We ran DD-r²SCANH with spin-orbit coupling on KBaNbO<sub>4</sub> (Cmc2<sub>1</sub>) and found that its excess of the smallest direct bandgap over the fundamental bandgap at the DD-r2SCANH level is 0.00 eV.
When MgZnPI (Pna2<sub>1</sub>) is calculated with DD-r²SCANH with spin-orbit coupling, the excess of the smallest direct bandgap over the fundamental bandgap at the DD-r2SCANH level is 0.00 eV.
We ran DD-r²SCANH with spin-orbit coupling on trirutile magnesium antimonate and found that its excess of the smallest direct bandgap over the fundamental bandgap at the DD-r2SCANH level is 0.00 eV.
We ran DD-r²SCANH with spin-orbit coupling on TlReO4 (I41/a) and found that its excess of the smallest direct bandgap over the fundamental bandgap at the DD-r2SCANH level is 0.07 eV.
When CaMgSn<sub>2</sub>O<sub>6</sub> (R3) is calculated with DD-r²SCANH with spin-orbit coupling, the excess of the smallest direct bandgap over the fundamental bandgap at the DD-r2SCANH level is 0.25 eV.
We ran DD-r²SCANH with spin-orbit coupling on Cu<sub>2</sub>GaAlS<sub>4</sub> (I-4) and found that its excess of the smallest direct bandgap over the fundamental bandgap at the DD-r2SCANH level is 0.00 eV.
When InSn<sub>2</sub>Ta<sub>3</sub>O<sub>10</sub> (P4/mmm) is calculated with DD-r²SCANH with spin-orbit coupling, the excess of the smallest direct bandgap over the fundamental bandgap at the DD-r2SCANH level is 1.01 eV.
We ran DD-r²SCANH with spin-orbit coupling on aurous sulfate (C222) and found that its excess of the smallest direct bandgap over the fundamental bandgap at the DD-r2SCANH level is 0.03 eV.
We ran DD-r²SCANH with spin-orbit coupling on Ac2BeSnO6 (R-3) and found that its excess of the smallest direct bandgap over the fundamental bandgap at the DD-r2SCANH level is 0.00 eV.
When SrCa(TeO<sub>3</sub>)<sub>2</sub> (P2<sub>1</sub>/m) is calculated with DD-r²SCANH with spin-orbit coupling, the excess of the smallest direct bandgap over the fundamental bandgap at the DD-r2SCANH level is 0.21 eV.
We ran DD-r²SCANH with spin-orbit coupling on stibioclaudetite (SbAsO<sub>3</sub>) and found that its excess of the smallest direct bandgap over the fundamental bandgap at the DD-r2SCANH level is 0.10 eV.
When KCuZrSe<sub>3</sub> (Cmmm) is calculated with DD-r²SCANH with spin-orbit coupling, the excess of the smallest direct bandgap over the fundamental bandgap at the DD-r2SCANH level is 0.00 eV.
When InGaO<sub>3</sub> (R3m) is calculated with DD-r²SCANH with spin-orbit coupling, the excess of the smallest direct bandgap over the fundamental bandgap at the DD-r2SCANH level is 0.20 eV.
We ran DD-r²SCANH with spin-orbit coupling on sodium tin tribromide (P6<sub>3</sub>) and found that its excess of the smallest direct bandgap over the fundamental bandgap at the DD-r2SCANH level is 0.53 eV.
We ran DD-r²SCANH with spin-orbit coupling on chalcopyrite silver aluminum disulfide and found that its excess of the smallest direct bandgap over the fundamental bandgap at the DD-r2SCANH level is 0.00 eV.
We ran DD-r²SCANH with spin-orbit coupling on CdSb<sub>2</sub>O<sub>4</sub> (C2/m) and found that its excess of the smallest direct bandgap over the fundamental bandgap at the DD-r2SCANH level is 0.14 eV.
When RaSn(BO<sub>3</sub>)<sub>2</sub> (R-3) is calculated with DD-r²SCANH with spin-orbit coupling, the excess of the smallest direct bandgap over the fundamental bandgap at the DD-r2SCANH level is 0.17 eV.
When TlSrPS<sub>4</sub> (Pnma) is calculated with DD-r²SCANH with spin-orbit coupling, the excess of the smallest direct bandgap over the fundamental bandgap at the DD-r2SCANH level is 0.00 eV.
We ran DD-r²SCANH with spin-orbit coupling on Rb<sub>2</sub>Bi<sub>2</sub>S<sub>3</sub>F<sub>2</sub> (C2/m) and found that its excess of the smallest direct bandgap over the fundamental bandgap at the DD-r2SCANH level is 0.05 eV.
We ran DD-r²SCANH with spin-orbit coupling on Sr3TeO4Br2 (Amm2) and found that its excess of the smallest direct bandgap over the fundamental bandgap at the DD-r2SCANH level is 0.48 eV.
We ran DD-r²SCANH with spin-orbit coupling on MgHg(CO<sub>3</sub>)<sub>2</sub> (R-3) and found that its excess of the smallest direct bandgap over the fundamental bandgap at the DD-r2SCANH level is 0.65 eV.
When Na<sub>2</sub>TaNbO<sub>6</sub> (R3) is calculated with DD-r²SCANH with spin-orbit coupling, the excess of the smallest direct bandgap over the fundamental bandgap at the DD-r2SCANH level is 0.00 eV.
We ran DD-r²SCANH with spin-orbit coupling on CsSrPS<sub>4</sub> (Pnma) and found that its excess of the smallest direct bandgap over the fundamental bandgap at the DD-r2SCANH level is 0.00 eV.
We ran DD-r²SCANH with spin-orbit coupling on La3ONS2 (C2/m) and found that its excess of the smallest direct bandgap over the fundamental bandgap at the DD-r2SCANH level is 0.00 eV.